Q: What does DFT-PBE give for Fe9Mo3Nd in Imm2?
A: The lattice constant a is 4.769 Å, the lattice constant b is 8.647 Å and the lattice constant c is 8.665 Å.

Q: What does DFT-PBEsol give for AsBrCd2 in P3m1?
A: The lattice constant a is 4.448 Å, the lattice constant c is 7.157 Å, the density is 5.141 g/cm³ and the mean distance to the nearest neighbour is 2.629 Å.